Simulation summary

r²SCAN run on Rb-Ir-Cd-In compound RbIrCdIn2 (space group #123) finished: absorption of a small sphere in water (400 to 700 nm) = 10 μm²/μm³, absorption of a small sphere in water (700 to 1350 nm) = 1.1 μm²/μm³
r²SCAN run on Pd-Cu-Ag compound Pd4CuAg4 (space group #139) finished: absorption of a small sphere in water (400 to 700 nm) = 22 μm²/μm³, absorption of a small sphere in water (700 to 1350 nm) = 5.8 μm²/μm³
r²SCAN run on Mo-Pd-Pt compound MoPdPt (space group #47) finished: absorption of a small sphere in water (400 to 700 nm) = 7.3 μm²/μm³, absorption of a small sphere in water (700 to 1350 nm) = 3.3 μm²/μm³
r²SCAN run on Ba2Pt4Ge3Sb (space group P-4m2) finished: absorption of a small sphere in water (400 to 700 nm) = 25 μm²/μm³, absorption of a small sphere in water (700 to 1350 nm) = 5.5 μm²/μm³
r²SCAN run on Ba-Ag-Zn compound BaAgZn2 (space group #160) finished: absorption of a small sphere in water (400 to 700 nm) = 33 μm²/μm³, absorption of a small sphere in water (700 to 1350 nm) = 5.2 μm²/μm³
r²SCAN run on ScMg2Ge (scandium magnesium germanide) (space group #123) finished: absorption of a small sphere in water (400 to 700 nm) = 13 μm²/μm³, absorption of a small sphere in water (700 to 1350 nm) = 6.5 μm²/μm³
r²SCAN run on Ca3Rh4P4 (calcium rhodium phosphide) (space group #71) finished: absorption of a small sphere in water (400 to 700 nm) = 21 μm²/μm³, absorption of a small sphere in water (700 to 1350 nm) = 6.2 μm²/μm³
r²SCAN run on Zr-Nb-Zn compound ZrNbZn4 (space group #216) finished: absorption of a small sphere in water (400 to 700 nm) = 14 μm²/μm³, absorption of a small sphere in water (700 to 1350 nm) = 4.7 μm²/μm³